Calculated properties

a-InGaZnO4 (low density, 5.53 g/cc), In atom (bonded to 6 O at 2.08 to 2.35 Å), non-defective cell, melt-quench realization 3 / r2SCAN with semicore states (remark: such values missed their lab check, which had only other elements; a learned potential made the glass; the sign means little, as η is near 1) / C_Q(¹¹⁵In) -153 MHz